We ran HSE06 on a fluorine-for-oxygen substitution next to a scandium-for-hafnium substitution in m-HfO$_2$ (charge +1, spin 1/2, on the O site with 3 Hf at a mean 2.08 Å, about C1 symmetry, nucleus: Hf with 7 O at 2.04 to 2.23 Å, 2.17 Å from the atom with the most spin) (remark: the isotropic part lacks core polarization) and found that its smallest-magnitude principal value of the ¹⁷⁷Hf hyperfine tensor is -16.3 MHz, its principal component of A(¹⁷⁷Hf) with the second-largest magnitude is -17.1 MHz and its ¹⁷⁷Hf A-tensor eigenvalue of largest magnitude is -19.2 MHz.